DFT results

With PET-OMat-S (machine-learned potential), we obtain for monoclinic ordered Co<sub>3</sub>Al<sub>2.5</sub>Ga<sub>1.5</sub> (Pm) (Pm order with 75% unlike pairs) a cell volume per atom of 13.1 Å3/atom.

Calculations on hexagonal MoMn<sub>2</sub> (P6<sub>3</sub>/mmc) with GGA-PBEsol yield an E<sub>form</sub> of -0.12 eV/atom.

Calculations on triclinic C<sub>14</sub>H<sub>14</sub>Cl<sub>2</sub>N<sub>2</sub>OZn (P-1) (at 2 GPa) with r²SCAN+D3(BJ) (remark: doubtful) yield a m<sub>e</sub>* of 7.12 m_0.

Calculations on monoclinic KrF<sub>3</sub> (P2<sub>1</sub>/c) (at 1.5 GPa) with rVV10 (remark: without LO-TO splitting) yield a highest-frequency Γ mode without LO–TO splitting of 553 cm⁻¹.

With PET-MAD-S 1.6 (machine-learned potential), we obtain for tetragonal PbAg<sub>2</sub>BeS<sub>4</sub> (I-42m) a B<sub>0</sub> of 59 GPa.

Calculations on RuSe2 (P63/mmc) with r²SCAN+D3(BJ) yield an electronic DOS in a window of about ±0.2 eV centered on the Fermi energy of 0.846 states/eV per atom, a Hill-averaged shear modulus G<sub>H</sub> of 20.92 GPa, a VRH Young's modulus of 55.50 GPa, a relative energy (pyrite phase = 0) of 381.6 meV atom⁻¹ and a Hill-averaged Poisson ratio of 0.326.

With GGA-PBEsol, we obtain for rhombohedral ordered Hg<sub>0.75</sub>Cd<sub>0.25</sub>S<sub>0.5</sub>Se<sub>0.5</sub> (R-3m) (on the lattice of Pb3CdS2Se2) an electronic DOS in a window of about ±0.2 eV centered on the Fermi energy of 0.536 states/eV per atom.

Calculations on TiCo2IrSi5 (P3m1) (-1% biaxial strain in the (0001) plane) with LDA yield an electronic DOS in a window of about ±0.2 eV centered on the Fermi energy of 0.571 states/eV per atom.

Calculations on C4SeS5 (Pc) (at 2 GPa) with vdW-DF2 yield a computed band gap of 0.61 eV.

With HSE, we obtain for tetragonal GaFePdHf (I-4m2) (+1.2% shear strain between [001] and [110]) an electronic DOS in a window of about ±0.4 eV centered on the Fermi energy of 0.244 states/eV per atom and a largest local spin magnetic moment μ<sub>spin</sub> of 2.768 Bohr magnetons.

Calculations on Zn4SiGe3O12 (Cm) with HSE yield a computed direct band gap of 4.752 eV.

With GGA-PBEsol, we obtain for tetragonal Pt<sub>3</sub>Fe<sub>2</sub>Mo (P4/mmm) (-2.4% biaxial strain in the (001) plane) a unit-cell edge length a of 2.637 Å, a c of 11.70 Å, a crystallographic density D<sub>x</sub> of 16.19 g/cc, an average nearest-neighbor distance of 2.637 Å, a shortest Fe–neighbor distance in the first coordination shell of 2.637 Å and a longest Fe bond length in the first coordination shell of 2.681 Å.